Simulation summary

Compound  Space group  System  Method  Volume per atom [Å³/atom]
Ni8As  I4/mmm  without spin polarization  DFT-PBE  11.1